Computed values

Crystal	System	Functional	Remark	Result
gas-phase insertion Ti(N(CH3)2)2Cl2 + SiCl2 → Ti(N(CH3)2)2(SiCl3)Cl	-	ωB97M-V//ωB97X-D3(BJ)	this method missed its lab check on transition metals' reaction enthalpies	reaction enthalpy at 298 K -84.5 kJ/mol; Gibbs energy of reaction at 100 °C and 1 bar -14.3 kJ/mol; Gibbs energy of reaction at 200 °C and 1 bar 5.5 kJ/mol; Gibbs energy of reaction at 300 °C and 1 bar 25.3 kJ/mol; Gibbs energy of reaction at 400 °C and 1 bar 45.1 kJ/mol
gas-phase reaction SiH$_{2}$ClN(CH$_{3}$)$_{2}$ + HCl → SiHCl$_{2}$N(CH$_{3}$)$_{2}$ + H$_{2}$	-	r2SCAN-D4//ωB97X-D3(BJ)	-	reaction enthalpy at 298 K -93.3 kJ/mol
bimolecular oxidative-addition reaction between CuI(g) and N$_{2}$H$_{4}$(g) producing Cu(NH$_{2}$)$_{2}$I(g)	-	ωB97M-V//ωB97X-D3(BJ)	this method missed its lab check on transition metals' reaction enthalpies; spin-contaminated; the path may end in a higher isomer of the product	reaction enthalpy at 298 K -7.4 kJ/mol; Gibbs energy of reaction at 100 °C and 1 bar 41.2 kJ/mol; Gibbs energy of reaction at 200 °C and 1 bar 54.0 kJ/mol; Gibbs energy of reaction at 300 °C and 1 bar 66.4 kJ/mol; Gibbs energy of reaction at 400 °C and 1 bar 78.4 kJ/mol
gas-phase oxidative addition of H$_{2}$O to Ir(Me-amd)(CO)$_{2}$ to give IrH(Me-amd)(OH)(CO)$_{2}$	Me-amd: N,N'-dimethylacetamidinate	PW6B95-D3(BJ)//ωB97X-D3(BJ)	the same calculation in ωB97M-V missed its lab check on transition metals' reaction enthalpies	reaction enthalpy at 298 K 33.3 kJ/mol
gas-phase abstraction SiH(N(CH3)2)3 + OH → SiH(N(CH2)(CH3))(N(CH3)2)2 + H2O	-	PBE0-D3(BJ)//ωB97X-D3(BJ)	-	reaction enthalpy at 298 K -112.0 kJ/mol
gas-phase reaction InCl$_{2}$F + HCl → InCl$_{3}$ + HF	-	PBE0-D3(BJ)//ωB97X-D3(BJ)	-	reaction enthalpy at 298 K -58.8 kJ/mol
gas-phase oxidative addition of Si$_{2}$H$_{6}$ at Ir(hfac)(CO)$_{2}$ to form Ir(SiH$_{3}$)$_{2}$(hfac)(CO)$_{2}$	hfac: hexafluoroacetylacetonate	PBE0-D3(BJ)//ωB97X-D3(BJ)	the same calculation in ωB97M-V missed its lab check on transition metals' reaction enthalpies	reaction enthalpy at 298 K -67.7 kJ/mol
the gas-phase silylation Nb(CH3)3Cl2 + Si2H6 → Nb(SiH3)(CH3)2Cl2 + SiH3CH3	-	PBE0-D3(BJ)//ωB97X-D3(BJ)	not checked against measurements	reaction enthalpy at 298 K -13.0 kJ/mol
vapor-phase protolysis CoCl$_{2}$ + CH$_{3}$CH(CH$_{3}$)OH -> Co(CH$_{3}$CH(CH$_{3}$)O)Cl + HCl	-	ωB97M-V//ωB97X-D3(BJ)	this method missed its lab check on transition metals' reaction enthalpies	reaction enthalpy at 298 K 57.6 kJ/mol; Gibbs energy of reaction at 100 °C and 1 bar 60.1 kJ/mol; Gibbs energy of reaction at 200 °C and 1 bar 61.1 kJ/mol; Gibbs energy of reaction at 300 °C and 1 bar 62.1 kJ/mol; Gibbs energy of reaction at 400 °C and 1 bar 63.0 kJ/mol
the gas-phase ligand exchange Ga(CH3)3 + GeH4 → GaH(CH3)2 + GeH3CH3	-	r2SCAN-D4//ωB97X-D3(BJ)	not checked against measurements	reaction enthalpy at 298 K 5.8 kJ/mol
gas-phase reaction In(CH$_{3}$)(NH$_{2}$)$_{2}$ + NH$_{3}$ → In(NH$_{2}$)$_{3}$ + CH$_{4}$	-	PBE0-D3(BJ)//ωB97X-D3(BJ)	-	reaction enthalpy at 298 K -19.3 kJ/mol
gas-phase abstraction Ru(EtCp)(dmpd) + F → Ru(cyclo[C(CHCH3)CHCHCHCH])(dmpd) + HF	dmpd: 2,4-dimethylpentadienyl	r2SCAN-D4//ωB97X-D3(BJ)	the same calculation in ωB97M-V missed its lab check on transition metals' reaction enthalpies	reaction enthalpy at 298 K -204.4 kJ/mol